## Ge(100)-(2×1), with one H on each dimer atom, after replacing 3.1 H per nm² by Cl, reaction H(surface) + 1/2 Cl2(g) → Cl(surface) + 1/2 H2(g), 1.28 nm² cell
HSE06//r2SCAN+rVV10 results
remark: r2SCAN+rVV10 missed its lab check on metals
mean reaction energy (from zero up to this coverage): -1.47 eV

## Cl-substituted H/4H-SiC(000-1) (one H atop each outermost C, 3.1 H per nm² replaced), reaction H(surface) + 1/2 Cl2(g) → Cl(surface) + 1/2 H2(g), A = 0.98 nm² per surface cell
r2SCAN+rVV10 results
remark: this method missed its lab check on metals; on the hexagonally stacked one of this polytype's two terraces
mean reaction energy (from zero up to this coverage): -0.25 eV

## initially bare ZrN(100), after adsorbing 28.6 O per nm², reaction O(g) → O(surface), 0.84 nm² cell
r2SCAN+rVV10 results
remark: not checked against measurements; a rebuilt layer, which a real surface needn't reach; its electronic state is in doubt; the slab may be too thin
mean reaction energy (from zero up to this coverage): -6.21 eV

## rearranged form of bare monoclinic ZrO2(001), after adsorbing 5.6 HBr per nm², reaction HBr(g) → HBr(surface, split or whole), 1.07 nm² cell
rev-vdW-DF2//r2SCAN+rVV10 results
remark: not checked against measurements; a rebuilt layer, which a real surface needn't reach
mean reaction energy (from zero up to this coverage): -1.44 eV
mean reaction energy (from 2.8 per nm² up to this coverage): -0.99 eV